DFT results

We ran rev-vdW-DF2 on the reaction Rh(EtCp)(cod)* → Rh(cod)* + (EtCp)* on Rh(211) precovered with 1.1 (EtCp) per nm² (1.78 nm² cell, cod: 1,5-cyclooctadiene) and found that its transition-state Rh–C bond length for the bond being broken is 2.27 angstrom, its modulus of the imaginary harmonic frequency of the transition structure on a rigid slab is 130 1/cm, its q_Bader(ads) at the TS is -0.35 e and its ZPVE correction to the forward barrier height is -0.13 eV.